In experiments on BeO (bromellite, P63mc), the formation enthalpy is -609.4 kJ/mol (298.15 K).
Task: estimate the DFT-PBEsol result for beta-BeO.
Answer: formation energy -2.83 eV per atom